formula  symmetry  case  method  remark  result
ruthenium diboride  Pmmn  +0.8% (001) biaxial strain  r²SCAN+rVV10  -  density of states within about 0.2 eV of the Fermi level 0.194 states/eV per atom; energy relative to the unstrained cell 2.159 meV/atom; mean in-plane stress, positive in tension 5.005 GPa
MgZn5O6  R3  -  BLYP  -  formation energy -1.87 eV per atom
GeBiGaTe4  -  sheet, at the lattice parameters of GeBiSbTe4  DFT-PBEsol  -  density of states within about 0.2 eV of the Fermi level 0.313 states/eV per atom
InMnO2  Pna21  -  PBE+U  -  lattice constant a 6.100 Å; lattice constant b 7.170 Å; lattice constant c 5.824 Å
ordered AlP0.5As0.5  R3m  -1% (0001) biaxial strain  GW (G₀W₀@PBE)  -  computed smallest direct gap 2.929 eV
L12 YAl3  Pm-3m  -  DFT-PBE  -  lowest optical phonon at the zone centre (negative if imaginary) 171.5 cm⁻¹
AuFeOS  Cmme  -  DFT-HSE06  -  net magnetic moment 0.00 μB per atom
ordered CaSe0.75Te0.25  Cm  -  DFT-PBEsol  -  mean distance from the Ca site to its 4 nearest neighbours 2.870 Å
HfSeO4  P2/m  pressurized to 7.5 GPa  DFT-PBEsol  -  lattice constant a 4.721 Å; lattice constant b 3.158 Å; lattice constant c 4.696 Å; density 7.625 g/cm³; mean distance to the nearest neighbour 2.014 Å; mean distance from the Hf site to its 6 nearest neighbours 2.061 Å
MgHf2O5  Cmcm  -  WC  doubtful  hole mass (harmonic mean over directions) 1.006 m_e
Cs2FeCdC6N6  Fm-3m  -  MACE-MPA-0 (machine-learned potential)  -  volume 19.6 Å³ per atom
LiAuSn2  P-3m1  -  TPSS  -  volume 22.6 Å³ per atom
InBN2  P3m1  at the lattice parameters of GaBN2  DFT-PBEsol  -  mean electron effective mass 0.31 electron masses
stannous oxide  -  sheet, in-plane strain: +4%, biaxial  DFT (LDA)  -  lowest optical phonon at the zone centre (negative if imaginary) 103.8 cm⁻¹
Mn3IrAl3Sn  P-6m2  -2.4% biaxial strain parallel to (0001), zero out-of-plane strain  DFT (LDA)  -  largest spin moment on one atom 1.655 μB
gamma-TeO2  P212121  +2.4% uniaxial strain along [100], other dimensions held  DFT-PBE  -  mean electron effective mass 0.75 electron masses